Computed values

At the PET-MAD-S 1.6 (machine-learned potential) level, Ga₆N₅P (P3m1, no. 156) ((0001) in-plane biaxial strain of +2%) shows a strain energy per atom of 9.882 meV atom⁻¹ and an average in-plane normal stress (+ tensile, − compressive) of 6.069 GPa.